Simulation summary

[DD-PBE0 on HSE06 geometries] ferroelectric orthorhombic hafnium oxide, Sc_{Hf}–Ti_{Hf} complex, 0 charge state, S = 1/2, symmetry close to C1 (remark: a lower, rearranged state exists; the electron may be partly the host's own): total hafnium spin population = -0.01 electrons, total oxygen spin population = 1.05 electrons, total scandium spin population = -0.01 electrons, total titanium spin population = -0.03 electrons